Computed values

Crystal  Space group  Method  Formation energy [eV per atom]
ZrTi2In5  I4/mmm  r²SCAN  -0.30